Relaxed structures from a DFT study of the aqueous cleavage of the Si-O bond of SiF3-OSi(OH)F2 (a cluster model of SiO2) by HF; 3 further explicit waters

They can include metastable forms and fragments. Learned potentials proposed many of the starting structures.

The products' complex (6 F, 8 H, 5 O and 2 Si atoms, singlet), relaxed in B3LYP-D4 in a continuum of water:
21
pbc="F F F"
O -0.859 1.972 1.07
Si -2.122 0.998 0.938
F -3.388 1.978 0.841
F -2.403 0.177 2.284
O -2.153 -0.057 -0.27
Si 0.884 -2.152 0.297
F 2.472 -2.396 0.465
F 0.497 -3.552 1.089
F 0.204 -1.228 1.438
F 0.088 -2.624 -1.031
O -0.493 0.251 -2.366
O 1.782 1.417 0.911
O 1.296 -0.628 -0.649
H 0.094 1.703 1.039
H -0.654 -0.295 -3.153
H 2.205 1.167 1.75
H -0.347 1.154 -2.694
H 2.299 2.164 0.568
H -1.614 0.089 -1.089
H 1.57 0.168 -0.097
H 0.641 -0.305 -1.341

An intermediate (6 F, 8 H, 5 O and 2 Si atoms, singlet), relaxed in B3LYP-D4 in a continuum of water:
21
pbc="F F F"
O 0.986 0.402 2.186
Si -0.562 0.818 2.158
F -0.742 2.39 2.408
F -1.241 0.144 3.438
O -1.343 0.465 0.816
Si -1.794 -0.698 -0.275
F -2.468 -1.69 0.909
F -1.133 0.249 -1.563
F -3.252 -0.536 -0.983
F 2.291 0.582 -0.07
O -0.708 -1.905 -0.713
O 0.781 1.944 -1.356
O 1.762 -1.555 -1.168
H -0.795 -2.725 -0.199
H 1.495 1.399 -0.772
H 1.537 0.468 1.36
H 0.745 -1.696 -1.028
H -0.02 1.345 -1.455
H 0.501 2.734 -0.858
H 2.03 -0.659 -0.712
H 1.929 -1.474 -2.124
